We ran HSEsol on Ga2NSb (P3m1) and found that its calculated E_gap is 0.00 eV.
When LiAuTe4 (P2/c) (keeping the AuAgTe4 lattice) is calculated with DFT (r2SCAN) (remark: doubtful: the k-points may have missed a band edge, or a crossing of bands), the calculated E_gap is 0.22 eV.
We ran DFT (r2SCAN) on a sheet of NbReS4 (+4.8% biaxial strain in its plane) and found that its calculated E_gap is 0.52 eV.
When Rb2Cr2O7 (rubidium bichromate) (C2/c) (uniaxially strained by +1.5% along [010]) is calculated with PW91, the calculated E_gap is 2.78 eV.